DFT results

| Formula | Space group | Functional | Density ρ [g/cm³] | Energy above the convex hull of competing phases [meV per atom] | Cohesive energy per atom [eV atom⁻¹] | Electronic density of states at the Fermi level N(E_F) [per eV per atom] |
|---|---|---|---|---|---|---|
| Ca2TiTa2N5 (calcium titanium tantalum nitride) | R3m | r2SCAN meta-GGA | 8.08 | 56 | 6.36 | 0.26 |